Calculated properties

Task: estimate the r²SCAN+rVV10 result for Tl2Pb(TeO3)2 (space group R-3m).
Answer: mn* parallel to the (001) plane 1.1 m₀ and electron m* (∥ c) 0.25 m₀

Q: What does r2SCAN give for Sr3Ta2O8 (space group C2/c)?
A: The electron effective mass along b is 2.2 m₀, the effective electron mass at 10° to the a* axis is 3.7 m₀ and the me* at 10° from c is 4.8 m₀.

Task: estimate the r2SCAN result for GaPO4 (gallium orthophosphate) (space group R-3).
Answer: mn* parallel to the (001) plane 0.67 m₀ and electron m* (∥ c) 0.63 m₀

Task: estimate the r2SCAN result for MgP6N12H4 (space group Cmce).
Answer: electron effective mass along b 0.47 m₀, electron m* (∥ c) 0.54 m₀ and a-axis electron effective mass 1.2 m₀

Q: What does r2SCAN give for LiGaCl4 (lithium tetrachlorogallate) (space group P21/c)?
A: The effective electron mass at 9° to the a* axis is 0.56 m₀, the me* at 9° from c is 0.88 m₀ and the electron effective mass along b is 0.89 m₀.

Q: What does r²SCAN+U+rVV10 give for TlFeCl3 (thallium iron trichloride) (space group C2/c)?
A: The conduction-band effective mass at 17° from [10−1] is 14 m₀ and the conduction-band effective mass at 9° from [101] is 24 m₀.

Task: estimate the r²SCAN+rVV10 result for TlGeBr2Cl (space group Cm).
Answer: a-axis electron effective mass 0.16 m₀, electron effective mass along b 0.27 m₀ and effective electron mass along c* 1.3 m₀

Q: What does r2SCAN give for Nd3BeCrS7 (space group P63)?
A: The mn* parallel to the (001) plane is 9.0 m₀ and the electron m* (∥ c) is 1.6 m₀.

Q: What does r2SCAN give for K2SiH5F (space group I4mm)?
A: The mn* parallel to the (001) plane is 0.58 m₀ and the electron m* (∥ c) is 0.60 m₀.

Q: What does r²SCAN+rVV10 give for C12H9F3N2Si (space group P-1)?
A: The effective electron mass at 17° to the a* axis is 1.6 m₀ and the conduction-band effective mass at 6° from [01−1] is 3.3 m₀.

Q: What does r²SCAN+rVV10 give for Na2SiO2(OH)2·5H2O (space group P21)?
A: The electron effective mass along b is 0.49 m₀, the effective electron mass at 10° to the a* axis is 0.50 m₀ and the me* at 10° from c is 0.53 m₀.

Task: estimate the r2SCAN result for Ba2Ti3Ru4O18 (space group P21/c).
Answer: electron m* (∥ c) 0.74 m₀ and electron effective mass along b 2.9 m₀

Task: estimate the r²SCAN+rVV10 result for Na2TlSnBr6 (space group R3).
Answer: mn* parallel to the (001) plane 7.3 m₀ and electron m* (∥ c) 12 m₀

Q: What does r²SCAN+rVV10 give for C28H16N10NiS4 (space group I-4)?
A: The mn* parallel to the (001) plane is 1.7 m₀ and the electron m* (∥ c) is 28 m₀.

Task: estimate the r²SCAN+rVV10 result for C16H20BrN (space group P21).
Answer: electron effective mass me* at 9° from a 3.0 m₀, me* at 9° from the ab-plane normal 22 m₀ and electron effective mass along b 26 m₀

Task: estimate the r²SCAN+rVV10 result for KCa2Br5 (space group Immm).
Answer: electron effective mass along b 0.36 m₀, a-axis electron effective mass 0.37 m₀ and electron m* (∥ c) 0.50 m₀

Task: estimate the r²SCAN+rVV10 result for SrCd2Br6·8H2O (space group P21212).
Answer: a-axis electron effective mass 0.33 m₀, electron effective mass along b 0.47 m₀ and electron m* (∥ c) 0.48 m₀

Task: estimate the r2SCAN result for Rb3NaF4 (space group I4/mmm).
Answer: mn* parallel to the (001) plane 0.51 m₀ and electron m* (∥ c) 0.50 m₀

Q: What does r²SCAN+rVV10 give for LiAlS3O6Cl4 (space group Pnma)?
A: The a-axis electron effective mass is 9.7 m₀, the electron effective mass along b is 14 m₀ and the electron m* (∥ c) is 34 m₀.

Q: What does r²SCAN+U give for CrMoO3 (space group R-3)?
A: The mn* parallel to the (001) plane is 5.1 m₀ and the electron m* (∥ c) is 3.1 m₀.

Q: What does r²SCAN+rVV10 give for SnS (tin(II) sulfide) (space group R3m)?
A: The mn* parallel to the (001) plane is 0.13 m₀ and the electron m* (∥ c) is 0.11 m₀.
When SnS (Pnma) is measured, the electron mass is 0.45 m_e (density-of-states, approximate).

Task: estimate the r2SCAN result for Li3Rh2NpSe6 (space group C2/m).
Answer: conduction-band effective mass at 11° from [101] 0.62 m₀, conduction-band effective mass at 14° from [10−1] 1.7 m₀ and electron effective mass along b 2.0 m₀

Task: estimate the r²SCAN+rVV10 result for MgH2Cl2 (space group C2/m).
Answer: me* at 2° from c 0.90 m₀ and effective electron mass m*e (⊥ to that direction) 0.39 m₀

Task: estimate the r²SCAN+rVV10 result for K2BaSiTe4 (space group I-42m).
Answer: mn* parallel to the (001) plane 0.46 m₀ and electron m* (∥ c) 0.32 m₀

Task: estimate the r²SCAN+rVV10 result for C9H20N2O4 (space group P21).
Answer: electron m* (∥ c) 1.8 m₀, electron effective mass along b 4.4 m₀ and conduction-band effective mass along the bc-plane normal 36 m₀

Task: estimate the r²SCAN+rVV10 result for CsScTe2 (space group R-3m).
Answer: mn* parallel to the (001) plane 0.52 m₀ and electron m* (∥ c) 0.78 m₀

Task: estimate the r²SCAN+rVV10 result for KTl3Cl4 (space group Cmmm).
Answer: electron m* (∥ c) 0.31 m₀, a-axis electron effective mass 0.33 m₀ and electron effective mass along b 0.89 m₀

Q: What does r²SCAN+rVV10 give for SrSnSe2 (space group Pmc21)?
A: The electron effective mass along b is 0.15 m₀, the a-axis electron effective mass is 0.22 m₀ and the electron m* (∥ c) is 0.36 m₀.

Task: estimate the r2SCAN result for CaPbMgO4 (space group Imma).
Answer: electron effective mass along b 0.32 m₀, electron m* (∥ c) 0.36 m₀ and a-axis electron effective mass 0.48 m₀

Task: estimate the r²SCAN+U result for SrMnF5 (space group C2/c).
Answer: a-axis electron effective mass 5.2 m₀ and electron effective mass along b 12 m₀

Q: What does r²SCAN+rVV10 give for C16H13N3O3 (space group R3)?
A: The mn* parallel to the (001) plane is 5.2 m₀ and the electron m* (∥ c) is 1.9 m₀.

Task: estimate the r2SCAN result for Li3AlSb2 (space group Ibam).
Answer: electron effective mass along b 0.28 m₀, a-axis electron effective mass 0.41 m₀ and electron m* (∥ c) 0.48 m₀